Computed values

When a Si dangling bond (backed by two Si and one Ge, a centre of the Pb family) with added S near the interface of Si0.75Ge0.25(001)/SiO2 interface with Si0.75Ge0.25 pseudomorphically strained to Si (located in Si0.75Ge0.25, interface 1 at a distance of 0.9 Å) is calculated with TASK (remark: one site in one model; shallow levels aren't counted; a lower structure may be missing), the stable charge across the gap of Si0.75Ge0.25 is -1 e.

When Ge on Si's site near the interface of pseudomorphic Si0.75Ge0.25 on Si(001) (site with 4 bonded Si neighbours, 0.7 Å into Si from interface 1) is calculated with TASK (remark: one site in one model; shallow levels aren't counted), the stable charge across the gap of Si0.75Ge0.25 is 0.00 e.

We ran r2SCAN meta-GGA on an O vacancy with added 2 H near the interface of HfO2/SiO2 on Si0.75Ge0.25(001) strained to Si (0.9 Å into the amorphous SiO2 from interface 1, the upper (001) face of Si0.75Ge0.25 against SiO2) (remark: one site in one model; shallow levels aren't counted) and found that its stable charge across the gap of Si0.75Ge0.25 is 0.00 e.